Computed values

Rh_i in amorphous Hf2Si2O5N2, charge q = +1, average of all cells
functional: r2SCAN
remark: a learned potential made the glass
QTAIM charge of Rh at the start of migration: 0.45 e
initial-state total magnetic moment for migration: 0.0 μ_B
closest-atom distance from Rh at the starting site for migration: 2.05 Å
E_strain(IS) of the amorphous host, migration: 1.78 eV

pristine Rh(111), surface Rh atom (bonded to 9 Rh, and to Al of the adsorbate; level with the adsorbate-free surface's top heavy atom; one of 3 alike) beside the adsorbed product of the step AlMe2* → AlMe* + Me* (earlier: AlMe3 monomer dissociates at its bond to Me), adsorbed at a surface density of 1.01 × 10¹⁴ per cm²
functional: r2SCAN on r2SCAN+rVV10 geometries
remark: the product may have lower forms
net Bader charge of the rhodium atom in the ground state: -0.46 e
Q_Bader of Rh (final state, incl. core-hole charge): -0.49 e
full span of initial-state Rh 3d5/2 XPS shifts within the set of like atoms (highest − lowest): 0.07 eV